DFT results

Q: What does r²SCAN+rVV10 give for KLi3TiO4 [I4_1/a]?
A: The formation energy from the elements is -2.56 eV atom⁻¹.

Q: What does r²SCAN+rVV10 give for K2HgTe [Fm-3m]?
A: The formation energy from the elements is -0.90 eV atom⁻¹.

Q: What does r²SCAN+rVV10, with faces that a learned potential relaxed and DFT didn't give for CsCuTeS7 [P21]?
A: The E_f (5 nm NP, from slabs relaxed by MLIP, not DFT) is -0.230 eV atom⁻¹.

Q: What does r²SCAN+rVV10 give for CuInSiS4 [Cmcm]?
A: The magnetic moment per atom is 0.00 μB per atom.